Computed values

With HSE06 on r2SCAN geometries, we obtain for N_Te at the Te core of the 30° Shockley partial dislocation in CdTe (cadmium telluride) [F4̄3m] (b = (1/6)⟨112⟩, line along ⟨110⟩, gliding on (111), most stable core structure found, 18.5 Å of dislocation line per defect) (remark: not checked against measurements; includes the potential of a charged line, which depends on the cell) a transition level above the bulk valence band (+1/-1, at the core) of 1.16 eV.

With r2SCAN, we obtain for Pd dopant on the Ge lattice site at the Shockley partial with 90° between its line and Burgers vector in Ge (germanium) [Fd3̄m] (Burgers vector 1/6⟨112⟩, line along ⟨110⟩, glide plane (111), core structure: glide set, with the double-period reconstruction, one defect per 16.1 Å of line) (remark: not checked against measurements) a transition level above the bulk valence band (0/-1, at the core) of 0.14 eV, a transition level above the bulk valence band (-1/-2, at the core) of 0.16 eV, a transition level above the bulk valence band (+1/0, in the bulk) of 0.03 eV and a transition level above the bulk valence band (0/-1, in the bulk) of 0.31 eV.

Calculations on vacancy-type Frank partial with interstitial Ti at its core, in Si (silicon) [Fd3̄m] (Burgers vector 1/3⟨111⟩, line along ⟨110⟩, fault plane (111), core structure: 5/7 ring, with every atom fourfold, one defect per 15.4 Å of line) with r2SCAN (remark: not checked against measurements; an electronic state is unsure) yield a transition level above the bulk valence band (+1/0, at the core) of 0.27 eV and a transition level above the bulk valence band (+1/0, in the bulk) of 0.69 eV.

Calculations on Cl on Te's site at the Te core of the 30° Shockley partial in ZnTe [F-43m] (Burgers vector 1/6⟨112⟩, line along ⟨110⟩, glide plane (111), lowest core structure found, one defect per 17.3 Å of line) with r2SCAN (remark: not checked against measurements) yield a transition level above the bulk valence band (+1/-1, in the bulk) of 1.44 eV.

With r2SCAN, we obtain for interstitial F at the Si core of the 90° Shockley partial in SiC [F-43m] (Burgers vector 1/6⟨112⟩, line along ⟨110⟩, glide plane (111), core structure: glide set, with the double-period reconstruction, one defect per 12.3 Å of line) (remark: not checked against measurements) a transition level above the bulk valence band (+1/-1, at the core) of 1.66 eV and a transition level above the bulk valence band (+1/-1, in the bulk) of 0.71 eV.

Calculations on Be_Ga at the perfect screw dislocation in GaAs (gallium arsenide) [F4̄3m] (Burgers vector 1/2⟨110⟩, line along ⟨110⟩, core structure: glide set, reconstructed with a double period, one defect per 16.0 Å of line) with r2SCAN (remark: not checked against measurements) yield a transition level above the bulk valence band (+1/-1, at the core) of 0.32 eV.